Computed values

A film with its surfaces parallel to the (11-20) planes of ordered In$_{0.5}$Ga$_{0.5}$P$_{0.75}$As$_{0.25}$ (roughly 10 angstroms thick, using the ordered phase's crystallographic axes) was studied in DFT (r2SCAN), where its CBM depth below vacuum equals 3.73 eV.
Within hybrid DFT (HSE06), the (001) surface of CsHg2GaSe4 (I222) (13.7 Å film) is found to have a CBM depth below vacuum of 3.61 eV.
Experimentally, SnS (Pnma) has an electron affinity of 3.65 eV (single crystal, 300 K, XPS and IPES). Within r2SCAN+rVV10, a sheet of SnS (Cmc21) (3 layers) is found to have a CBM depth below vacuum of 3.39 eV.
A film with its surfaces parallel to the (010) planes of BiSb$_{3}$Te$_{6}$ (around 8 Å in thickness, indices relative to the ordered structure's axes, outermost Te exchanged for Se) was studied in DFT (PBEsol), where its CBM depth below vacuum equals 4.34 eV.
the Ba$_{4}$GeBr$_{4}$ (1 1 0) surface (C2/m) (13.5 Å thin film) was studied in hybrid DFT (HSE06), where its CBM depth below vacuum equals 1.96 eV.
Within DFT (r2SCAN), Sn-site Pb ($\mathrm{Pb_{Sn}}$) (next to 4 S and 2 Se) in a sheet of HfSn$_{2}$S$_{3}$Se$_{3}$ (Pb doping level: 25%) is found to have a CBM depth below vacuum of 5.99 eV.
The (11-20) surface of PbSnTe2 (R3m) (8.8 Å film) was studied in DFT (PBEsol), where its CBM depth below vacuum equals 3.89 eV.
Within HSE06+D3(BJ), a 2D slab of PdTeI$_{2}$ (P2$_{1}$/m) (2L) is found to have a CBM depth below vacuum of 5.53 eV.
A 2D slab of CuSe$_{2}$Cl (P2$_{1}$/c) (3L) was studied in r2SCAN+D3(BJ)-ATM, where its CBM depth below vacuum equals 4.93 eV.
Within DFT (r2SCAN), the SrYAgSSe$_{2}$ (1 1 0) surface (Cmcm) (7.8 Å thin film) is found to have a CBM depth below vacuum of 3.05 eV.
the MgBe$_{2}$S$_{3}$ (0 1 0) surface (Cc) (5.5 Å thin film) was studied in hybrid DFT (HSE06), where its CBM depth below vacuum equals 2.61 eV.
The (001) surface of FeTeO3F (P21/c) (12.3 Å film) was studied in r2SCAN+rVV10 (remark: not the ground state), where its CBM depth below vacuum equals 4.90 eV.
Within r2SCAN+D3(BJ)-ATM, Br-site I ($\mathrm{I_{Br}}$) in a sheet of C$_{3}$NH$_{5}$Br (sublattice concentration 1/4) (remark: doubtful: the cell isn't fully relaxed) is found to have a CBM depth below vacuum of 3.01 eV.
Within hybrid DFT (HSE06), the (100) surface of Ba2HfSe4 (I4/mmm) (5.1 Å film) is found to have a CBM depth below vacuum of 2.77 eV.
Within DFT-LDA, a film with its surfaces parallel to the (001) planes of RbNaCdO$_{2}$ (around 7 Å in thickness, indices relative to the ordered structure's axes, outermost Rb exchanged for Tl) is found to have a CBM depth below vacuum of 2.89 eV.
the SnGe$_{2}$ (0 0 1) surface (C2/m) (slab thickness 8.2 Å, H-passivated) was studied in hybrid DFT (HSE06) (remark: doubtful: this k-mesh is coarse for a metal), where its CBM depth below vacuum equals 3.54 eV.